With DFT (PBEsol), we obtain for Mn2Fe2PdNi in Amm2 (remark: doubtful) a volume of 11 Å³ per atom.